Calculations on intermetallic Co3Al(1 1 0) [Fm-3m] with RPBE yield an oxygen adsorption energy calculated with the RPBE functional of -0.26 eV, a nitrogen adsorption energy calculated with the RPBE functional of -0.27 eV and a difference in energy of adsorption (N minus O) at the GGA-RPBE level of -0.018 eV.
With RPBE, we obtain for intermetallic Ti5MnCo6(0 1 0) [Cmmm] an oxygen adsorption energy calculated with the RPBE functional of -2.26 eV.
Calculations on intermetallic MgAg2Cd2(1 1 -2) [C2/m] with RPBE (remark: relaxed again to a volume 8% larger than its try's) yield an oxygen adsorption energy calculated with the RPBE functional of 0.61 eV, a CO adsorption energy (RPBE) of -0.18 eV and an energy of adsorption of O minus that of CO using the Hammer–Hansen–Nørskov revised PBE (RPBE) functional of 0.79 eV.
With RPBE, we obtain for intermetallic FeCo6Zn3(1 0 0) [P2_1/m] an oxygen adsorption energy calculated with the RPBE functional of -0.05 eV, a CO adsorption energy (RPBE) of -1.45 eV and an energy of adsorption of O minus that of CO using the Hammer–Hansen–Nørskov revised PBE (RPBE) functional of 1.41 eV.
With RPBE, we obtain for ordered Mg0.25Zn0.75Te(1 0 2) [I-42m] (remark: relaxed again to a volume 9% larger than its try's) an oxygen adsorption energy calculated with the RPBE functional of 1.26 eV, a sulfur adsorption energy calculated with the RPBE functional of 0.36 eV and a difference in energy of adsorption (O minus S) at the GGA-RPBE level of 0.896 eV.
With RPBE, we obtain for the (301) surface of Pt4Au5 [I4/mmm] an oxygen adsorption energy calculated with the RPBE functional of 1.744 eV, an OOH adsorption energy (RPBE) of 4.01 eV and an energy of adsorption of O minus that of OOH using the Hammer–Hansen–Nørskov revised PBE (RPBE) functional of -2.27 eV.
With RPBE, we obtain for a (1 0 0) slab of gallium molybdenum sulfide GaMo4S8 [F-43m] an oxygen adsorption energy calculated with the RPBE functional of 0.74 eV, a carbon adsorption energy calculated with the RPBE functional of 3.66 eV and a difference in energy of adsorption (C minus O) at the GGA-RPBE level of 2.926 eV.
With RPBE, we obtain for the (0001) surface of Gd2Ni7 [R-3m] an oxygen adsorption energy calculated with the RPBE functional of -1.329 eV.
With RPBE, we obtain for zinc-blende HgTe(1 0 0) (remark: relaxed again to a volume 9% larger than its try's) an oxygen adsorption energy calculated with the RPBE functional of 2.102 eV, an OOH adsorption energy (RPBE) of 4.97 eV and an energy of adsorption of O minus that of OOH using the Hammer–Hansen–Nørskov revised PBE (RPBE) functional of -2.87 eV.
Calculations on beta-MoB(1 1 1) with RPBE yield an oxygen adsorption energy calculated with the RPBE functional of -0.72 eV, a carbon adsorption energy calculated with the RPBE functional of 1.67 eV and a difference in energy of adsorption (C minus O) at the GGA-RPBE level of 2.385 eV.
With RPBE, we obtain for a (1 0 3) slab of tantalum arsenide TaAs [I4_1md] an oxygen adsorption energy calculated with the RPBE functional of -0.80 eV, a CO adsorption energy (RPBE) of -0.93 eV and an energy of adsorption of O minus that of CO using the Hammer–Hansen–Nørskov revised PBE (RPBE) functional of 0.13 eV.
With RPBE, we obtain for the (112) surface of alpha-WB [I41/amd] (slab: large) an oxygen adsorption energy calculated with the RPBE functional of -0.61 eV.
With RPBE, we obtain for the (001) surface of Zr2CuSb3 [P21/m] an oxygen adsorption energy calculated with the RPBE functional of -0.31 eV, a CO adsorption energy (RPBE) of -0.72 eV and an energy of adsorption of O minus that of CO using the Hammer–Hansen–Nørskov revised PBE (RPBE) functional of 0.42 eV.
With RPBE, we obtain for intermetallic La3IrPt(0 0 1) [C2/m] an oxygen adsorption energy calculated with the RPBE functional of -2.42 eV.
Calculations on intermetallic LiCuIn4(1 1 0) [I422] with RPBE (remark: relaxed again to a volume 9% larger than its try's) yield an oxygen adsorption energy calculated with the RPBE functional of 0.26 eV, a CO adsorption energy (RPBE) of -0.24 eV and an energy of adsorption of O minus that of CO using the Hammer–Hansen–Nørskov revised PBE (RPBE) functional of 0.50 eV.
With RPBE, we obtain for a (1 1 1) slab of palladium selenide Pd2Se [Pnma] an oxygen adsorption energy calculated with the RPBE functional of 2.09 eV, a carbon adsorption energy calculated with the RPBE functional of 3.01 eV and a difference in energy of adsorption (C minus O) at the GGA-RPBE level of 0.924 eV.
Calculations on the (001) surface of NaYIrO4 [Amm2] with RPBE yield an oxygen adsorption energy calculated with the RPBE functional of 2.904 eV, an OOH adsorption energy (RPBE) of 2.73 eV and an energy of adsorption of O minus that of OOH using the Hammer–Hansen–Nørskov revised PBE (RPBE) functional of 0.17 eV.
With RPBE, we obtain for γ-MoC(10-10) an oxygen adsorption energy calculated with the RPBE functional of -0.981 eV.
With RPBE, we obtain for intermetallic CaMgNi4(1 1 1) [F-43m] an oxygen adsorption energy calculated with the RPBE functional of -0.83 eV, an OH adsorption energy (RPBE) of -1.40 eV and an energy of adsorption of O minus that of OH using the Hammer–Hansen–Nørskov revised PBE (RPBE) functional of 0.57 eV.
Calculations on D03 Fe3Si(1 1 0) with RPBE yield an oxygen adsorption energy calculated with the RPBE functional of -0.64 eV, a carbon adsorption energy calculated with the RPBE functional of 1.99 eV and a difference in energy of adsorption (C minus O) at the GGA-RPBE level of 2.627 eV.
With RPBE, we obtain for a (10-10) slab of zirconium cobalt silicide Zr2Co12Si7 [P-6] an oxygen adsorption energy calculated with the RPBE functional of -1.561 eV.
With RPBE, we obtain for intermetallic Pr2Sn3Bi [Cmmm] (remark: −1.14 eV on another face) an oxygen adsorption energy calculated with the RPBE functional of -0.56 eV.
With RPBE, we obtain for a (1 1 1) slab of zirconium tantalum nitride Zr3Ta3N [Fd-3m] an oxygen adsorption energy calculated with the RPBE functional of -3.08 eV.
Calculations on intermetallic Co7Al3(1 0 1) [C2/m] with RPBE yield an oxygen adsorption energy calculated with the RPBE functional of -0.06 eV, a nitrogen adsorption energy calculated with the RPBE functional of -0.41 eV and a difference in energy of adsorption (N minus O) at the GGA-RPBE level of -0.351 eV.